AlAs, interstitial Ni atom | DFT-HSE06 | nearest-neighbour distance d$_{NN}$ of Ni (neighbour: As), charge +1 2.48 angstrom | nearest-neighbour distance d$_{NN}$ of Ni (neighbour: As), charge 0 2.39 angstrom